Calculations on perovskite (SrTiO$_3$)_8 containing 4 substitutional Ca at Sr positions (one quasi-random cell, (111) film at +2% biaxial strain, space group P1) with DFT (LDA) (remark: not checked against measurements) yield an average biaxial stress (+ tensile, − compressive) of 6.7 GPa. Calculations on perovskite SrTiO3 with 4 Ca for Sr in 8 formula units (one quasi-random cell, (111) film clamped to the lattice of SrRuO3, space group P1) with DFT-PBEsol (remark: not checked against measurements) yield an average biaxial stress (+ tensile, − compressive) of 3.2 GPa and an ε$_{biaxial}$ (positive in tension) of 0.96 %.